Computed values

| Compound | Space group | Theory | Result |
|---|---|---|---|
| orthorhombic Zr3ON | Imm2 | the learned potential PET-MAD, at its own relaxed structure and not DFT's | MLIP-relaxed volume 14.62 A^3/atom; E_f (MLIP energies, MLIP-relaxed geometries) -1.926 eV atom⁻¹; MLIP energy above competing phases (MLIP-relaxed structures) 95 meV atom⁻¹ |
| rhombohedral Be4Ti2N5 | R-3m | the learned potential PET-MAD, at its own relaxed structure and not DFT's | MLIP-relaxed volume 8.03 A^3/atom; E_f (MLIP energies, MLIP-relaxed geometries) -1.347 eV atom⁻¹; MLIP energy above competing phases (MLIP-relaxed structures) 104 meV atom⁻¹ |
| monoclinic Ti3NbC2F4 | Pm | the learned potential PET-MAD, at its own relaxed structure and not DFT's | MLIP-relaxed volume 11.60 A^3/atom; E_f (MLIP energies, MLIP-relaxed geometries) -2.325 eV atom⁻¹; MLIP energy above competing phases (MLIP-relaxed structures) 39 meV atom⁻¹ |
| trigonal CdAl2Se3Br2 | P-3m1 | the learned potential PET-MAD, at its own relaxed structure and not DFT's | MLIP-relaxed volume 27.35 A^3/atom; E_f (MLIP energies, MLIP-relaxed geometries) -1.013 eV atom⁻¹; MLIP energy above competing phases (MLIP-relaxed structures) 50 meV atom⁻¹ |
| cubic RaIrSb | P213 | the learned potential PET-MAD, at its own relaxed structure and not DFT's | MLIP-relaxed volume 31.42 A^3/atom; E_f (MLIP energies, MLIP-relaxed geometries) -0.623 eV atom⁻¹ |
| Hf2NbIn | P4/mmm | the learned potential PET-MAD, at its own relaxed structure and not DFT's | MLIP-relaxed volume 20.86 A^3/atom; E_f (MLIP energies, MLIP-relaxed geometries) -0.160 eV atom⁻¹; MLIP energy above competing phases (MLIP-relaxed structures) 14 meV atom⁻¹ |
| cubic SrPtPb | P213 | the learned potential PET-MAD, at its own relaxed structure and not DFT's | MLIP-relaxed volume 30.11 A^3/atom; E_f (MLIP energies, MLIP-relaxed geometries) -0.720 eV atom⁻¹; MLIP energy above competing phases (MLIP-relaxed structures) 66 meV atom⁻¹ |
| tetragonal Ba5PtTe4 | I4/m | the learned potential PET-MAD, at its own relaxed structure and not DFT's | MLIP-relaxed volume 41.54 A^3/atom; E_f (MLIP energies, MLIP-relaxed geometries) -1.836 eV atom⁻¹; MLIP energy above competing phases (MLIP-relaxed structures) 82 meV atom⁻¹ |
| SrPdAsP | Amm2 | the learned potential PET-MAD, at its own relaxed structure and not DFT's | MLIP-relaxed volume 22.89 A^3/atom; E_f (MLIP energies, MLIP-relaxed geometries) -0.921 eV atom⁻¹; MLIP energy above competing phases (MLIP-relaxed structures) 17 meV atom⁻¹ |